First-principles data

crystal	symmetry	case	method	result
VNb2TaZr2N2	I4mm	-	PBEsol	average DOS within approximately ±0.4 eV of the Fermi level 0.752 states/eV per atom; enthalpy of mixing ΔH_mix from the P4mm end members ZrTaNbN and ZrNbVN 14.18 meV per atom
TiSe	P-6m2	I-for-Se substitution (I_Se), substituted fraction x = 1/18	optB88-vdW	average DOS within approximately ±0.4 eV of the Fermi level 0.468 states/eV per atom